Task: estimate the DFT-LDA result for rhombohedral PdPbF$_{6}$ [R$\bar{3}$].
Answer: formation energy per atom -1.87 eV per atom

Q: What does GW (G₀W₀@HSE06) give for orthorhombic Ga$_{2}$AlP$_{2}$As [Imm2]?
A: The calculated direct band gap is 2.634 eV.

Task: estimate the r2SCAN+D3(BJ)-ATM+SOC result for rhombohedral Cu$_{2}$SnCl$_{6}$ [R3].
Answer: electron effective mass m* 0.51 m_e

Task: estimate the GGA-PBEsol result for tetragonal Zr$_{2}$TiAu [P4$_{2}$/mmc].
Answer: bulk resistivity at room temperature 50.0 uOhm cm